Simulation summary

compound & system & functional & remark & result \\
\hline
initially clean Cu(111) after adsorption of 6.1 Br atoms per nm² & 0.66 nm² slab cell & r²SCAN+rVV10 & from a provisional projection & mean Br-Cu ICOHP (added Br bonded to 3 Cu, in an hcp hollow) -1.16 eV; mean Br-Cu bond order ICOBI (added Br bonded to 3 Cu, in an hcp hollow) 0.18 \\
amorphous HfO2 surface with an OH density of 6.7 nm⁻² & reaction OH* + EtSH → SEt* + H2O (EtSH = ethanethiol), cell footprint 1.19 nm², gas pressure set to 10 Pa & transition-state theory on optB88-vdW//r²SCAN+rVV10 & r2SCAN+rVV10 missed its lab check on sticking probabilities; an approximate top, which may be no true saddle; one patch of a glass that a learned potential made & log10 of the site-normalised net rate (s⁻¹) at 150 °C, parallel reactions not considered 1.7; log10 of the site-normalised net rate (s⁻¹) at 250 °C, parallel reactions not considered 2.1; log10 of the site-normalised net rate (s⁻¹) at 350 °C, parallel reactions not considered 2.3; log10 of the site-normalised net rate (s⁻¹) at 450 °C, parallel reactions not considered 2.4 \\
hydroxylated α-cristobalite SiO2(101) (single silanols, 4.9 OH/nm²) & gain peak (mostly the C-H stretch of CH bonded to two C and Ru; the lower in wavenumber of 2 such) in the infrared difference spectrum (after less before, reacting groups only, field normal to the surface, 20 cm-1 line width) of the step O-H* + Ru(EtCp)(dmpd) → O-Ru(EtCp)* + Hdmpd (dmpd = 2,4-dimethylpentadienyl), 1.6 nm² per periodic cell & r²SCAN+rVV10 & such values missed their lab check in r2SCAN+rVV10; the product may have lower forms & band position (harmonic approximation) 3194 cm⁻¹ \\
unsupported (0001) nanosheet of 10 cation layers taken from the wurtzite polymorph of AlN (P6_3mc) & 2 by 2 cell, the positive face taking up 3 F⁻ and the negative face the same number of H⁺ for every 33 Å² & PBEsol on r²SCAN+rVV10 geometries & not checked against measurements; sensitive to the arrangement of H & ΔE_vac (P+ surface minus P− surface) 6.34 eV \\
the reaction SiHCl2* → SiHCl* + Cl* on Ru/Si-terminated CsCl-type RuSi(110) & - & RPBE//rev-vdW-DF2 & - & activation energy from the adsorbed reactant 0.86 eV \\
O2/Ni(111) & - & rev-vdW-DF2 & - & minimum bond length from adsorbed-species oxygen to surface nickel 1.81 Å; d(O–O) in the adsorbate 1.46 Å \\
gaseous Ga(OH2)⁺ & singlet, cation of: aquagallium & ωB97X-D3(BJ) & - & E_ZPE 0.639 eV \\
(111) surface of silicon with one H atop every top-layer Si atom & etch step (*Si)Ge(OH)3 + HF(g) + H2O(g) → *SiH + GeF(OH)3(g) + H2O(g) (HF breaking the last Ge-Si back bond, with H2O as the proton's relay), 1.15 nm² slab cell & rev-vdW-DF2//r²SCAN+rVV10 & r2SCAN+rVV10 missed its lab check on barriers & activation energy from the adsorbed state 2.30 eV; transition-state energy relative to the separated reactants 1.17 eV; reverse activation barrier relative to the adsorbed products 1.82 eV \\
a-In–Ga–Zn–O with cation ratio In:Ga:Zn = 2:1:3 & O atom (neighbours In at 2.05 Å (which has 5 O), In at 2.07 Å (5 O), In at 2.23 Å (6 O); 2.62 Å from the defect) at an O vacancy (charge +1; the missing O was bonded to 3 In and 1 Zn; nearest metals Zn at 1.9 Å, In at 2.1 Å, In at 2.6 Å, In at 2.6 Å and In at 3.2 Å) & HSE06 on r²SCAN geometries & not checked against measurements; a learned potential made the glass; it may ionize in a larger cell; this form is never the stable one in HSE06 & A_iso(¹⁷O) -23.4 MHz; principal ¹⁷O hyperfine coupling constant of smallest magnitude -9.9 MHz; intermediate-magnitude principal value of the ¹⁷O hyperfine tensor -10.2 MHz; principal value of A(¹⁷O) with the largest magnitude -49.9 MHz \\
SiICH3* → CH3* + SiI* on Si-terminated TaSi2(10-12) & - & rev-vdW-DF2 & not checked against measurements & energy change of the surface reaction, each species adsorbed on its own -0.42 eV \\
C4H4O4 dianion in water & singlet; ligand, in any protonation state: succinate & ωB97M-V/SMD//B3LYP-D4 with 12 explicit outer waters & - & average net IAO charge on all outer waters combined -0.64 e \\
OH-terminated amorphous Al2O3 (7.2 OH nm⁻²) & Cl atom (bonded to Si; Cl-Si 2.08 Å) of intact adsorbed SiMeCl3, adsorbed at an areal density of 0.90/nm² & r²SCAN+rVV10 & one small patch, and a learned potential made the glass; the surface is metastable, as it has a lower form; at best metastable, as a reacted form is lower; a bond of the surface opens & vertical distance above the highest heavy atom of the adsorbate-free surface -0.2 Å \\